{"compound": "a-SiO₂ (4.1 OH/nm²)", "system": "reaction O-H* + HfCl4 → O-HfCl3* + HCl at a full inhibitor layer of 2,2,6,6-tetramethyl-3,5-heptanedione (enol) (bound by Hthd + OH* → C11H19O2* + H2O; 1.4 per nm²), 1.45 nm² periodic slab, gas held at 10 Pa", "method": "transition-state theory on HSE06-D3(BJ)//r2SCAN+rVV10", "remark": "not checked against measurements; a higher saddle may lie on the way; an unconfirmed saddle; one patch of a glass that a learned potential made; the reference layer relaxed to a lower form; the slab has a lower form; with estimated vibrations", "log10 of the net rate per site in s⁻¹, ignoring competing reactions (150 °C)": 3.5, "log10 of the net rate per site in s⁻¹, ignoring competing reactions (250 °C)": 2.7, "log10 of the net rate per site in s⁻¹, ignoring competing reactions (350 °C)": 2.1}